First-principles data

At the r2SCAN on r2SCAN+rVV10 geometries level, a surface Ir atom (bonded to 9 Ir, and to C of the adsorbate; 0.1 Å above the adsorbate-free surface's top heavy atom) beside reacted Ru(EtCp)2 (split into C14H17Ru (on Ir) and H (on Ir)) on bare Ir(111) (coverage 0.98 per nm²) (remark: other products may be lower) shows a ground-state q_Bader(Ir) of 0.05 e and a Bader atomic charge q(Ir) in the core-hole final state, hole charge counted of -0.12 e.